1. NaAgCdSnS4 (space group #82): DFT (PBEsol) volume 25.0 Å³ per atom
2. zincblende BeSe, 5 GPa: AFQMC volume 16.1 Å³ per atom